DFT results

crystal, system, theory, remark, "adsorption energy of the intact molecule, negative when bound [eV]"
amorphous SiO2 surface bearing 4.1 OH groups per nm², "bis(1-dimethylamino-2-propoxo)nickel adsorbed on a full inhibitor layer of (dimethylamino)trimethylsilane (bound by SiMe3(NMe2) + H* → SiC3H9* + C2H7N; 2.8 per nm²), less one molecule per cell,, 1.45 nm² periodic slab model", ωB97M-V//r2SCAN+rVV10, not checked against measurements; one patch of a glass that a learned potential made; the slab has a lower form, -1.06
W(110) (clean surface), "tetrakis(dimethylamido)hafnium adsorbed on a full inhibitor layer of butanethiol (bound by BuSH → C4H9S* + ½ H2; 6.1 per nm²), less one molecule per cell,, 1.48 nm² periodic slab model", rev-vdW-DF2//r2SCAN+rVV10, not checked against measurements; the reference layer relaxed to a lower form, -0.57
Cl-terminated monoclinic HfO2(-111) (2.3 terminal and 6.9 bridging Cl nm⁻²), "tetrakis(dimethylamido)hafnium adsorbed, 1.31 nm² periodic slab model", optB88-vdW//r2SCAN+rVV10, not checked against measurements; includes the strain of a crowded layer, -0.94
Ru(0001) (clean surface), "(tert-butylimido)tris(dimethylamido)tantalum adsorbed on a full inhibitor layer of butanethiol (bound by BuSH → C4H9S* + ½ H2; 5.7 per nm²), 1.57 nm² periodic slab model", r2SCAN+rVV10, not checked against measurements, -0.75